{"compound": "TiAl", "space_group": "P4/mmm, tetragonal", "system": "bound Ar–vacancy pair, with the vacancy on the Al site,, 4 Ti and 4 Al around Ar, counting the energy to form the vacancy, Ar dissolved from its own gas, removed Al placed in a pure Al reservoir", "method": "r2SCAN+rVV10 on rescaled r2SCAN geometries", "remark": "not checked against measurements; run without spin, though r2SCAN would give the crystal moments", "dissolution energy neglecting zero-point vibrations [eV]": 6.80, "heat of solution with the ZPE correction calculated in r2SCAN [eV]": 6.84}
{"compound": "Mo", "space_group": "Im-3m", "system": "ordered alloy with Ta on 1 of 16 Mo sites, neutral Mo15Ta cell of symmetry Pm-3m, in tension along [100], other stresses relaxed", "method": "r2SCAN meta-GGA", "bond length d of the most stretched Mo–Mo pair at a tensile strain of 12.5% [angstrom]": 3.603, "bond length d of the most stretched Mo–Mo pair at a tensile strain of 13.4% [angstrom]": 3.650, "bond length d of the most stretched Mo–Mo pair at a tensile strain of 15% [angstrom]": 3.726, "bond length d of the most stretched Mo–Mo pair at a tensile strain of 17.5% [angstrom]": 3.856}
{"compound": "In5 cluster adsorbed on monolayer MoSe₂", "system": "lowest-energy 2D structure, lying flat", "method": "r2SCAN+rVV10", "remark": "the program warned about an electronic state", "minimum In–In distance within the cluster [angstrom]": 2.94, "distance to the nearest surface Se atom [angstrom]": 2.90, "overall charge state of the cluster from Bader charge analysis [e]": 0.90, "total Hirshfeld spin moment of the cluster [μB]": 0.3, "E_adh (vs. isolated cluster at its as-adsorbed geometry, positive if bound) [eV]": 2.28}
{"compound": "bimolecular oxidative-addition reaction between Mo(CH₂CHCHCH₂)₂(g) and CH₄(g) producing MoH(CH₂CHCHCH₂)₂(CH₃)(g)", "method": "ωB97M-V//ωB97X-D3(BJ)", "remark": "this method missed its lab check on transition metals' reaction enthalpies", "H(products) − H(reactants) at 298 K [kJ mol⁻¹]": -15.6, "reaction Gibbs free energy (T = 100 °C, p = 1 bar) [kJ mol⁻¹]": 47.6, "reaction Gibbs free energy (T = 200 °C, p = 1 bar) [kJ mol⁻¹]": 64.1, "reaction Gibbs free energy (T = 300 °C, p = 1 bar) [kJ mol⁻¹]": 80.4, "reaction Gibbs free energy (T = 400 °C, p = 1 bar) [kJ mol⁻¹]": 96.5}
{"compound": "a shorted capacitor of polar (Pca21) Hf0.5Zr0.5O2 (001) between Ti-ended TiN(111) electrodes", "system": "8 cation planes thick, ordered alloy, rock-salt TiN strained to fit the film, abrupt single-domain model, polarization counted from cubic fluorite, with 1/2 O removed and 1/2 F added for each outermost cation at its top interface, polarized away from the top interface", "method": "HSE06 band edges on the r2SCAN+rVV10 line-up", "remark": "this method missed its lab check; the film became distorted at an interface", "electron SBH at the interface on the tail side of the polarization vector [eV]": 1.35, "n-type Schottky barrier with polarisation pointing towards the interface [eV]": 0.83, "hole Schottky barrier height with polarization pointing away from the interface [eV]": 4.39, "hole Schottky barrier height with polarization pointing toward the interface [eV]": 4.90}
{"compound": "Ru(MeCp)2 adsorbed on Ru(0001) precovered with 10.1 H per nm²", "system": "slab area 1.59 × 10⁻¹⁴ cm² per cell", "method": "rev-vdW-DF2", "remark": "this method missed its lab check on clean surfaces; the search may have missed a lower arrangement of the layer", "adsorbate binding energy (negative = attractive) [eV]": -1.11, "adsorption energy penalty vs. the clean surface (positive = weaker binding) [eV]": 0.18}
{"compound": "amorphous indium zinc oxide with an atomic In:Zn ratio of 1:2", "system": "O atom (of a hydroxyl; neighbours Zn at 1.96 Å (which has 5 O), Zn at 2.02 Å (4 O), Zn at 2.03 Å (4 O); H at 0.968 Å; 0.97 Å from the defect) at interstitial H (charge +1; as a hydroxyl; nearest metals Zn at 2.5 Å, Zn at 2.6 Å, Zn at 2.6 Å, Zn at 2.7 Å and Zn at 2.9 Å)", "method": "LAK ΔSCF on r2SCAN geometries", "remark": "a learned potential made the glass; without the cell's charged background, about 0.2 eV higher per unit of positive charge", "oxygen 1s core-level binding energy minus its mean value in the film without defects [eV]": 2.06}
{"compound": "reaction 1/2 [Cu(Me-amd)]2(g) + 1/2 AlI3(g) → Cu(s) + 1/2 AlI(g) + CH3CHNCH3(g) + HCN(g) + HI(g)", "system": "Me-amd: N,N'-dimethylacetamidinate", "method": "RPBE//rev-vdW-DF2", "remark": "this method missed its lab check, putting depositions too far uphill", "ZPE-uncorrected reaction energy (electronic energies only) [eV]": 2.53, "reaction free energy at 200 °C with each gas at 1 bar [eV]": 0.36, "reaction free energy at 300 °C with each gas at 1 bar [eV]": -0.03, "reaction free energy at 400 °C with each gas at 1 bar [eV]": -0.42}
{"compound": "Si₂CN₄", "space_group": "Aea2, orthorhombic", "system": "point defect Fe_C", "method": "HSE06 hybrid DFT", "Fe–N nearest-neighbour bond length for charge -3 [angstrom]": 1.78, "Fe off-site displacement, q = -3 [angstrom]": 1.23}
{"compound": "reaction AlH3(N(CH3)3)* → AlH2(N(CH3)3)* + H* on Al-terminated RuAl(100) precovered with 5.6 Cl per nm²", "system": "slab area 1.07 × 10⁻¹⁴ cm² per cell", "method": "harmonic transition-state theory on optB88-vdW//rev-vdW-DF2", "remark": "the same calculation in rev-vdW-DF2 missed its lab check on clean surfaces' barriers; the search may have missed a lower arrangement of the layer; any barrier to entering the layer is left out; may be too fast, as any rise to the separated fragments isn't counted", "common logarithm of the reaction probability per surface collision from the gas phase at 300 °C, layer blocking not included": 0.0}
{"compound": "interstitial hydrogen near the interface of SiO₂ with Si₀.₇₅Ge₀.₂₅(001) pseudomorphically strained to Si", "system": "0.9 Å into the amorphous SiO2 from interface 2, bonded to 1 O at charge +1, bonded to 1 Si at charge -1, Fermi level at the VBM of Si0.75Ge0.25, against H2 molecules", "method": "HISS", "remark": "one site in one model; not checked against measurements", "defect formation energy in charge state +1 [eV]": 0.63}
{"compound": "α-Al₂O₃", "system": "(V_O + Ga_Al) complex, defect charge of -2", "method": "r2SCAN meta-GGA", "remark": "such values missed their lab check", "initial-state ΔE_B(O 1s) w.r.t. perfect crystal (one atom at r = 3.1 Å from defect center, higher-valued of 2 site types at this r) [eV]": -0.48, "O 1s binding energy shift from the defect-free crystal in the initial-state approximation, for one atom 3.2 Å from the defect centre (lower value of 2 site types at this distance) [eV]": -1.02, "initial-state ΔE_B(O 1s) w.r.t. perfect crystal (one atom at r = 3.2 Å from defect center, higher-valued of 2 site types at this r) [eV]": -0.72}
{"compound": "reaction Rh(MeCp)(chd)* + O* → Rh(chd)* + cyclo[C(CH3)(O)CHCHCHCH]* on Rh(100)", "system": "chd: 1,3-cyclohexadiene", "method": "harmonic transition-state theory on rev-vdW-DF2", "remark": "this method missed its lab check on barriers; an adsorbed state has a lower form, perhaps behind a barrier; the path may rise further; only an estimate, as no saddle converged", "base-10 logarithm of the per-site forward rate constant in s⁻¹ at 200 °C and unit coverages": 7.2, "base-10 logarithm of the per-site forward rate constant in s⁻¹ at 300 °C and unit coverages": 8.0, "base-10 logarithm of the per-site forward rate constant in s⁻¹ at 400 °C and unit coverages": 8.5}
{"compound": "α-quartz SiO₂", "space_group": "P3₂21, trigonal", "system": "(Hᵢ + P_Si) complex, total spin moment of 1 μB in the +1 charge state and 0 μB in the 0 charge state, with a metastable structure in the +1 charge state", "method": "r2SCAN meta-GGA", "remark": "one charge is never the lowest (negative U)", "mass-weighted displacement ΔQ between charge states +1 and 0 [amu^½ Å]": 4.38, "maximum displacement of any atom between the q = +1 and q = 0 geometries [angstrom]": 0.78}
{"compound": "anatase TiO₂:La,W (2 La and 1 W at Ti sites, 16-formula-unit cell)", "system": "stress-free P1 cell, most stable atomic arrangement found, axes from the ideal anatase lattice (a ≤ b), evaluated for a single domain at 0 K with strain clamped", "method": "DFT (PBEsol)", "remark": "the same calculation in r2SCAN+rVV10 missed its lab check; the cell is polar, so this may be a frozen ferroelectric's response", "differential permittivity along b averaged over fields from −1 to +1 MV/cm": 58.5, "induced polarization along b at 1 MV/cm (stiffer sense) [μC/cm²]": 4.96, "b-axis energy storage density (ESD) at 1 MV/cm in the stiffer sense [J/cm³]": 2.44, "b-axis polarization induced by a 1 MV/cm field of the softer polarity [μC/cm²]": 5.22, "stored energy density at 1 MV/cm along the b axis for the softer field polarity [J/cm³]": 2.59}
{"compound": "a shorted capacitor of wurtzite Al0.86Sc0.14N (0001) between Ta-ended TaN(111) electrodes", "system": "8 cation planes thick, ordered alloy with zigzag chains of the rarer cation, rock-salt TaN strained to fit the film, abrupt single-domain model", "method": "PBEsol on r2SCAN+rVV10 geometries", "remark": "the same calculation in HSE06 missed its lab check; an electrode reconstructed", "electron SBH at the interface on the tail side of the polarization vector [eV]": 1.51, "n-type Schottky barrier with polarisation pointing towards the interface [eV]": 1.68, "hole Schottky barrier height with polarization pointing away from the interface [eV]": 1.85, "hole Schottky barrier height with polarization pointing toward the interface [eV]": 1.68}